Computed values

compound, space group, system, method, result
LiBeP, P4/nmm, "+1.5% biaxial strain in the (001) plane, other dimensions held", HSE06, computed min. direct gap 2.299 eV
AlInPt, F-43m, +3.6% biaxial strain in the (001) plane, LDA, density of electronic states g(E) within roughly 0.2 eV on either side of the Fermi level 0.387 states/eV per atom; average Fermi velocity 10.62 10⁵ m/s; strain energy 22.59 meV atom⁻¹; mean in-plane stress σ∥ (positive = tensile) 5.370 GPa